First-principles data

Crystal; Space group; System; Theory; Remark; Theoretical band gap [eV]; measured
ordered Mg0.125Zn0.875S0.625Se0.375; P3m1; -; HSE06; -; 2.70; -
HfNi4S4; I-42m; under biaxial strain of +1% in the (110) plane, other dimensions fixed; HSE06; -; 0.00; -
barium aluminum niobate (Ba2AlNbO6); Fm-3m; -1% (111) biaxial strain; HSE06; -; 4.61; -
FeCo2PtN; P4/mmm; at a pressure of 3 GPa; r2SCAN; -; 0.00; -
calcium metaborate (CaB2O4); Cccm; -; DSH; -; 9.55; -
WGaCl6; F-43m; -; r²SCAN+SOC; -; 0.00; -
Zr2TiAg3; P4/mmm; using the Zr2TiZn3 cell parameters; HSE12s; -; 0.00; -
CrSn2; P6_222; -; v2-sregTM; -; 0.00; -
C2H7N3O2; P-1; -; HSE06+D3(BJ); -; 5.24; -
chalcopyrite zinc silicon diarsenide; I-42d; uniaxially strained by +3.6% along [001]; HSE06; -; 1.86; unstrained ZnSiAs2 (chalcopyrite, I-42d): band gap 1.7 eV (298 K)
ScCr2AlO6; R3; -; HSE06; -; 4.45; -
Ti3AlN; Pm-3m; -3% (111) biaxial strain; HSE06; -; 0.00; -
sodium tetrahydridoborate (NaBH4); Cmcm; -; HSE06@PBE; -; 7.90; -
ZrTiIr; Imma; +0.5% biaxial strain in the (001) plane; r2SCAN; -; 0.00; -
Y5NiSe4; I4/m; +0.8% (001) biaxial strain; PBEsol; -; 0.00; -
LiS8; Cm; -; r2SCAN; -; 0.00; -
MgCd4Zn3S8; P3m1; -; GLLB-SC; -; 2.54; -
Ba2AlSnP; P2_1/m; -; SG4; doubtful: the gap is so narrow that the bands may be crossed or inverted; 0.07; -
GeSSe; -; sheet; r2SCAN; -; 0.43; -
TeSe3O8; Pm; uniaxially strained by +2% along [010]; DD-r²SCANH; -; 5.49; -
SrCu6F8; R-3; under biaxial strain of +2.25% in the (0001) plane, other dimensions fixed; GW (G₀W₀@PBEsol); -; 1.34; -
VSi2; Fm-3m; -; PBEsol+DMFT; -; 0.00; VSi2 (P6222): band gap 0 eV (a metal, no gap)
B5PAs2Sb2; I-4m2; -; HSE06; -; 1.19; -
ZrPdPb; F-43m; on the lattice of TiPdPb; PBEsol; -; 0.41; -